DFT results

We ran HSEsol on Zn incorporated on the Pd sublattice in Pd2Cu2Sn in C2/m (1 in 12) and found that its density of states N(E) averaged over approximately EF ± 0.4 eV is 0.257 states/eV per atom.
We ran SevenNet-l3i5 (machine-learned potential) on ScNbAs in Fmmm and found that its volume per atom is 19.0 Å³ per atom.
We ran vdW-DF on the neutral Zn vacancy (9-fold site) in Y3Pt2Zn9 in C2/m (28-atom cell) and found that its density of states N(E) averaged over approximately EF ± 0.4 eV is 0.516 states/eV per atom.
We ran DFT-PBEsol on Pb2CdSe3(10-10) in P-3m1 (10.9 Å film) and found that its computed Eg^dir is 0.909 eV.
We ran SevenNet-0 (machine-learned potential) on Mo substituting for Si in A15 V3Si in Pm-3n (1 in 8) and found that its substitutional energy is 1.86 eV.
When CdZn3S2Se2 in Cm is calculated with Stillinger-Weber (force field), the volume per atom is 22.6 Å³ per atom.
When CaNbRh2(110) in P4/mmm (11.1 Å film) is calculated with rev-vdW-DF2 (remark: doubtful: it includes the strain energy of another functional's geometry), the γ_surf is 1.47 J/m².
When Pt2Al in Pnma is calculated with DFT (LDA), the density of states N(E) averaged over approximately EF ± 0.4 eV is 0.367 states/eV per atom.
We ran DFT-r2SCAN on Ge incorporated on the Si sublattice in Fe6AlSi in P4/mmm (1 in 4) and found that its substitutional energy is 0.56 eV.
When a free-standing 2D crystal of 1T'-WTe2 in P2_1/m (4 layers) is calculated with r2SCAN+rVV10, the energy of cleavage is 0.36 J/m².
When NiSeS in P2_13 is calculated with DFT-PBEsol, the volume per atom is 15.2 Å³ per atom.
We ran DFT-PBEsol on Ru4Co5Ir3 in C2 and found that its formation enthalpy is 0.05 eV per atom.